First-principles data

When tetragonal InZn2AgS4 in I-42m is calculated with TASK, the calculated direct–fundamental bandgap difference (TASK) is 0.00 eV.
When hexagonal Nb3ScO6 in P6322 is calculated with r²SCAN, the calculated Eg is 1.48 eV.
When tetragonal HgK2SiO4 in I-4 is calculated with HSE06 (remark: or more), the minimum vertical separation between the two lowest conduction bands near the CBM (HSE06) is 3 eV.
We ran r²SCAN on rhombohedral ZrGa3MgN5 in R3m and found that its calculated Eg^dir is 1.98 eV.
We ran r²SCAN on LiIn3AlGeSb3 in Cm and found that its maximum phonon frequency ω_max at the Gamma point (no NAC) is 327 cm-1.
When tetragonal PdTi4 in I4/mmm is calculated with r²SCAN, the ρ is 5.98 g/cm³, the energy above the convex hull of competing phases is 40 meV atom⁻¹, the cohesive energy of the solid is 4.80 eV atom⁻¹ and the D(EF) is 0.87 per eV per atom.
When monoclinic ZrPbSr2O6 in P21/c is calculated with r²SCAN, the formation energy per atom is -2.77 eV atom⁻¹.
We ran r²SCAN+rVV10 on LiC6 in P6/mmm and found that its mean atomic volume is 8.3 Å³/atom.